Computed values

Crystal; Space group; System; Functional; Remark; Result
gas-phase reaction Al(OtBu)3 + NH3 → Al(NH2)(OtBu)2 + tBuOH; -; -; PBE0-D3(BJ); "not checked against measurements; the saddle lies below the separated products; the reactants first form a complex; the barrier from the reactants' complex may be much higher"; "single-step enthalpy of the transition state relative to separated reactants at 298 K -44.4 kJ mol⁻¹; Eyring activation entropy of one step at 298 K and 1 bar, with separated reactants as reference -153 J/(mol K)"
β-Si3N4(0001) with 6.0 NH2 and 6.0 NH per nm²; -; "band of the symmetric Si-C stretch of CH3 bonded to Si (mixed with the Si-N stretch of N bonded to two C and Si; one mode per cell) at the reacting site after the step N-H* + SiMe2(NMe2)2 → N-SiMe2(NMe2)* + HNMe2, 1.5 nm² cell"; GGA-PBEsol; the product may have lower forms; mean bond length ⟨r⟩ of the stretching bonds 1.876 Å
B20 CoSi(001)/F/B20 CoSi(001) junction with 7.8 F atoms/nm²; -; bottom layer named first, in-plane close-packed directions parallel; GGA-PBEsol; "the same calculation in r2SCAN missed its lab check; an idealized interface; the parted faces rebuild"; lowest work of separation over all cuts 0.61 J/m^2
layered hexagonal (held flat) AlN with Zn on 25% of the cation sites and Si on 25% of the cation sites; -; stress-free, one quasi-random Al24Zn12Si12N48 cell; GGA-PBEsol; not checked against measurements; "lattice constant a 3.279 Å; cell parameter c 4.265 Å"
amorphous MoO3 with 4.1 OH per nm² (a model of molybdenum's native oxide); -; "reaction Hf(NMe2)4 → Hf(NMe2)3* + NMe2* (Hf(NMe2)4 = tetrakis(dimethylamido)hafnium) at a full inhibitor layer of acetic acid (bound by AcOH + OH* → C2H3O2* + H2O; 4.1 per nm²), 1.46 nm² cell, gas at 10 Pa"; transition-state theory on rev-vdW-DF2//r²SCAN+rVV10; "not checked against measurements; a lower path may exist; a structure isn't fully relaxed; from a constrained structure, not a true saddle; includes a rearrangement of the surface; one patch of a glass that a learned potential made; other bonds change too; the product can fall back, so it assumes a further step that takes 1 s; the reference layer relaxed to a lower form; with estimated vibrations"; "log10(r_net / s⁻¹) per site at 150 °C, competing reactions neglected -4.9; log10(r_net / s⁻¹) per site at 250 °C, competing reactions neglected -7.0; log10(r_net / s⁻¹) per site at 350 °C, competing reactions neglected -8.5"
the gas-phase reaction Al(CH3CH(CH3)O)(CH3)2 + Si(OH)(OSiH3)3 → Al(OSi(OSiH3)3)(CH3)2 + CH3CH(CH3)OH; -; "second reactant: a molecular model of a lone silanol; surface modeled: silica"; r²SCAN-D4//ωB97X-D3(BJ); "not checked against measurements; the pair has a much lower bound form, so the molecule may stay on the site instead; the new group bends back onto the metal, which a surface may not allow"; ΔH_rxn at 298 K -35.5 kJ mol⁻¹
single gas-phase pair of neutral Br and Xe atoms; -; for the lowest-energy unrestricted determinant found; scalar-relativistic r²SCAN; -; "⟨S²⟩ at 2.2 Å 0.75; ⟨S²⟩ at 2.4 Å 0.75; ⟨S²⟩ at 2.6 Å 0.75; ⟨S²⟩ at 2.8 Å 0.75; ⟨S²⟩ at 3 Å 0.75"
the reaction CH3CHC(C)O* + O* → CH2CHC(C)O* + OH* on Mo(321); -; -; RPBE//rev-vdW-DF2; not checked against measurements; ΔEr (each adsorbed species calculated separately) -0.10 eV
calcium monosilicide (CaSi); Cmcm, No. 63; off-center Si_Ca; LAK + defect scattering theory; not checked against measurements; average residual resistivity per at.% over crystal directions, dilute limit 67.2 μΩ cm per at.%
amorphous In-Zn oxide (In:Zn = 1:1); -; "Zn atom (bonded to 4 O; 3.44 Å from the defect) at interstitial H (charge +1; as a hydroxyl; nearest metals In at 2.3 Å, Zn at 2.5 Å, In at 2.6 Å, In at 2.6 Å and In at 2.9 Å)"; LAK on r²SCAN geometries; "such values missed their lab check; a learned potential made the glass"; ⁶⁷Zn NQCC (C_Q) 33.0 MHz
dimer-reconstructed Si(100)-(2×1) surface with each dimer atom capped by one H; -; "etch step F2(g) → F (on a further Si) + F (on a further Si), with the surface's Si-Si parted (the first reaction of F2 near the Si-Si dimer bond of (*O)2(*SiH)SiH; O inserted in two of its back bonds), cell area 1.18 nm²"; r²SCAN+rVV10; "this method missed its lab check on barriers; another bond may react more easily; no saddle was found"; transition-state energy relative to the initial state of the path 0.00 eV
amorphous In2O3 (a-In2O3); -; "O atom (bonded to 4 In; 3.08 Å from the defect) at an O vacancy (charge +2; the missing O was bonded to 3 In; nearest metals In at 2.1 Å, In at 2.1 Å, In at 2.3 Å, In at 3.5 Å and In at 3.6 Å)"; r²SCAN; "such values missed their lab check; a learned potential made the glass; includes a lasting rearrangement of the glass"; "¹⁷O C_Q 2.46 MHz; quadrupolar asymmetry 0.41"
pentamolybdenum trisilicide (Mo5Si3); I4/mcm, No. 140; Si lattice sites left vacant at random, Si-site fraction 17%, overall site fraction 6.2/100; r²SCAN on PBEsol geometries; -; "approximate relative contribution of silicon to the PDOS at EF 1 %; approximate relative contribution of molybdenum to the PDOS at EF 99 %"
fluorinated m-ZrO2(-111) with 18.0 F/nm²; -; ligand transfer F* + Si(CH3)4 → CH3* + SiF(CH3)3, which hands CH3 to a top Zr atom (originally bonded to 5 F and 3 O), cell area 1.33 nm²; r²SCAN+rVV10; "not checked against measurements; the starting site has a lower form; the surface is metastable, as it has a lower form"; "pre-reaction adsorption energy, negative for a bound state -0.39 eV; net reaction energy including product desorption, relative to the separated reactants, for the lowest-energy surface form found 0.67 eV"
indium zinc oxide (amorphous, 5 In per 1 Zn); -; "O vacancy (charge +1; the missing O was bonded to 1 In and 2 Zn; nearest metals Zn at 1.8 Å, In at 2.0 Å, Zn at 2.3 Å, In at 3.1 Å and In at 3.6 Å)"; HSE06 on r²SCAN geometries; "not checked against measurements; a learned potential made the glass; it may ionize in a larger cell; this form is never the stable one in HSE06"; "rms EPR linewidth ΔB_rms (whole pattern, In, Ga and H hyperfine structure) 240.3 mT; residual In, Ga and H hyperfine-induced ESR width without the dominant nucleus (SD of the full spectrum about its centre) 13.5 mT; spin-density participation ratio normalised to a cell of about 170 atoms 0.049"
reaction TiCl3(OAc)(g) + e⁻ → TiCl2(OAc)(g) + Cl⁻(g); -; -; ωB97M-V//ωB97X-D3(BJ); not checked against measurements; Eth (thermochemical, 0 K) -0.56 eV
W(110) (clean surface); -; adsorbed product of the step SiH2Cl2 → SiH2Cl* + Cl*, adsorbed at a surface density of 0.88 × 10¹⁴ per cm²; r²SCAN on r²SCAN+rVV10 geometries; the product may have lower forms; surface work function in the presence of the adsorbate 4.81 eV
gaseous RuH2(CO)2; -; name: dicarbonyldihydridoruthenium; CCSD(T)//ωB97X-D3(BJ); not checked against measurements; "IP_vert 8.72 eV; adiabatic ionisation energy to the rearranged cation 8.26 eV; EA (vertical) 0.87 eV; adiabatic electron affinity Eea 1.47 eV; VDE of the anion 3.59 eV"
fcc Al Σ5(210)[001] symmetric tilt grain boundary with substitutional Pb; -; uniaxial tensile strain along the GB normal at 0 K with fixed transverse dimensions, one lead atom per 0.18 nm² of GB, bicrystal of 32 sites, 4.0 Å wide at its narrowest, 15 Å between GBs; r²SCAN; -; "mean lateral stress (at the highest normal stress, tension positive) 2.9 GPa; shear stress on the boundary plane (at the highest normal stress) 0.0 GPa"
Co/Si-terminated CoSi2(110) with one Si atom 1.9 Å below the surface replaced by B; -; -; RPBE on rescaled rev-vdW-DF2 geometries; the same calculation in rev-vdW-DF2 missed its lab check on pure metals; "energy change on replacing one silicon atom with boron drawn from gaseous BH3 less 3/2 H2, the removed atom going to solid silicon 0.27 eV; energy of segregation from the corresponding site 3.8 Å deep to this site (negative if favorable) -0.25 eV"
missing oxygen atom in amorphous In-Zn oxide with an In-to-Zn atomic ratio of 1:3; -; mean of the samples; HSE06; "a learned potential made the glass; not checked against measurements; the RPA puts such levels lower in energy; some of its traps are shallow in r2SCAN, and may ionise in a larger cell"; (+2/0) charge transition level below the conduction band minimum, between the most stable site of each charge state -0.35 eV
scission of surface-bound Al(CH3)2BrCl into surface-bound Al(CH3)BrCl and CH3 on the Al/Sc termination of Al3Sc(111); -; -; harmonic transition-state theory on r²SCAN+rVV10//rev-vdW-DF2; "the same calculation in rev-vdW-DF2 missed its lab check on barriers; only an estimate, as no saddle converged"; "decadic logarithm of the forward rate coefficient in s⁻¹ at 200 °C 5.3; decadic logarithm of the forward rate coefficient in s⁻¹ at 300 °C 6.4; decadic logarithm of the forward rate coefficient in s⁻¹ at 400 °C 7.2; log10(k_rev/s⁻¹) at 300 °C, per site at unit coverages 3.3"
gaseous WCl3(NH2)⁺; -; cation of: amidotrichlorotungsten; ωB97M-V//ωB97X-D3(BJ); -; ground-state spin multiplicity (2S + 1) 2
the gas-phase dissociation CoH(chd)⁻ → Co(chd) + H⁻; -; chd: 1,3-cyclohexadiene; ωB97M-V//ωB97X-D3(BJ); "not checked against measurements; a ground state's spin is unsure"; dissociation energy (T = 0 K) 3.08 eV
substitutional N at the O site in a-InGaZnO with In:Ga:Zn = 10:1:1; -; O site whose first coordination shell was In, Zn, In and In at 2.08, 2.09, 2.11 and 2.52 Å, respectively; r²SCAN; "a learned potential made the glass; not checked against measurements, and a related check on crystals missed; the RPA puts such levels lower in energy; one site in one model; may include the glass's own relaxation"; (+1/−1) CTL below the CBM 0.21 eV
ScCu4In; F-43m, No. 216; r2SCAN-relaxed structure; PBEsol + Boltzmann transport with a constant mean free path; not checked against measurements; "Δρ⊥/ρ0 (orbital, averaged over three axes, Bλ = 100 T·nm) 2.8 %; Δρ⊥/ρ0 (orbital, averaged over three axes, Bλ = 1000 T·nm) 160 %; ordinary (orbital) longitudinal magnetoresistance averaged over three axes at a field–mean-free-path product of 100 T nm 0.24 %; ordinary (orbital) longitudinal magnetoresistance averaged over three axes at a field–mean-free-path product of 1000 T nm 3.8 %"
formation of cyclo[C(CCH)CCCHCH]* and H* from cyclo[C(CCH)CCHCHCH]* on the Ir(211) facet; -; -; optB88-vdW//rev-vdW-DF2; not checked against measurements; ΔEr (each adsorbed species calculated separately) 0.35 eV
perovskite phase of GdScO3; -; (001) thin film, +2% in-plane biaxial strain, P21/m, pseudocubic setting with a ≤ b, single domain, clamped cell, 0 K; r²SCAN+rVV10 with PBEsol's Born charges and ε∞; not checked against measurements; "orientationally averaged static dielectric constant 26.9; static dielectric constant εs normal to the film plane 21.8; static εr (E ∥ a) 27.5; static dielectric tensor component εbb 31.5; c-axis static dielectric constant 21.7"
Pd2Si; P-62m; neutral Pd vacancy, the lowest of the inequivalent Pd sites, removed Pd referred to the pure element; PBEsol on rescaled r²SCAN geometries; not checked against measurements; E_form 1.7 eV
TiO2 (anatase, 8 f.u.) with Sc on 2 of the Ti sites and Cl on 2 of the O sites; -; lowest-energy arrangement identified, zero stress, space group P1, ideal anatase setting with a ≤ b, monodomain, clamped (constant-strain) response at 0 K; LDA; the same calculation in r2SCAN+rVV10 missed its lab check; "smallest principal component of the static permittivity tensor 10.7; intermediate principal static dielectric constant 31.9; maximum static dielectric eigenvalue ε_max 33.8"
beta-gallium(III) oxide; -; N–N defect pair (N_O–N_O), charge +1, spin 1/2, on the O site with 3 Ga at a mean 1.87 Å and the O site with 3 Ga at a mean 1.87 Å, about C2h symmetry, nucleus: Ga with 6 O at 1.93 to 2.08 Å, 3.74 Å from the atom with the most spin, mean of 4 alike; DD-PBE0 on HSE06 geometries; this charge is never the stable one; "⁶⁹Ga quadrupole coupling constant 12.2 MHz; site spin magnetisation (Voronoi-cell integration) 0.000 electrons"
monoclinic P21/c Hf0.5Zr0.5O2 with 3.12% Si substitution on the cation sublattice and 1.56% uncompensated vacancies on the O sublattice; -; fully relaxed Zr16Hf15SiO63 supercell, one special quasi-random structure; r²SCAN+rVV10; -; "CN_eff(Si) 4.9; average bond distance of Si to its bonded neighbors 1.778 Å; CN_eff(Hf) 6.7; average bond distance of Hf to its bonded neighbors 2.124 Å; CN_eff(Zr) 6.4; average bond distance of Zr to its bonded neighbors 2.135 Å"